Simulation summary

formula; space group; method; result
BaAg4Br6; I-42m; r2SCAN+rVV10 shifted to the HSE06 gap; "threshold energy for direct absorption of 1 per micrometer 3.16 eV; theoretical energy difference ΔE (absorption onset minus band gap) 0.10 eV; threshold energy for direct absorption of 10 per micrometer 4.27 eV; optical absorption coefficient for vertical transitions at a wavelength of 589 nm 0.00 per μm; photovoltaic efficiency limit of a 0.5 μm film from direct optical transitions 2.9 %"
Y3ZrZn4; P4/mmm; DFT-r2SCAN; DOS at EF 0.75 per eV per atom
NbMn4Rh; F-43m; DFT-r2SCAN; bulk modulus B0 98 GPa
Ba2PtGe; P2_1/m; DFT-r2SCAN; "⟨V_Bader⟩(Ba) 30.3 Å3; ⟨V_Bader⟩(Pt) 34.7 Å3; ⟨V_Bader⟩(Ge) 31.9 Å3"
Co2O(PO4); I41/amd; r2SCAN+U; "wavelength of the dip in reflectivity 530 nm; dip reflectance 5 %"
Hf3Co2RhGa3; P-62m; DFT-r2SCAN; density of states at the Fermi energy including spin-orbit interaction 0.64 per eV per atom
LaAg10Al2; Fmmm; DFT-r2SCAN; "optical dielectric constant (real part, 633 nm) -15; imaginary dielectric function ε2(633 nm) 13"
SrIrSn2; P2_1/m; DFT-r2SCAN; worst-axis resistivity scaling figure of merit ρ0 × λ 27.2 ×10⁻¹⁶ Ω m²
Gd2ReO5; I4/m; DFT-r2SCAN; "electron DOS effective mass 3.5 m0; effective density of states at the conduction band edge at room temperature 1.6e+20 cm⁻³; separation between the lowest conduction band and the next one of the same spin 0.04 eV; hole eff. mass 3.5 m0; hole density-of-states effective mass 14 m0; effective density of states for holes at room temperature 1.3e+21 cm⁻³"
SrRu2Ge2; I4/mmm; DFT-r2SCAN; "absorption cross section per unit volume of a small sphere in water from 400 to 700 nm 16 μm²/μm³; absorption cross section per unit volume of a small sphere in water from 700 to 1350 nm 8.0 μm²/μm³"
Gd2CuZnAs2O2; P-4m2; DFT-HSE06; theoretical band gap 0.00 eV
KAg2PS4; I-42m; DFT-r2SCAN; "in-plane (ab) hole effective mass 0.60 m0; hole eff. mass (c direction) 0.64 m0"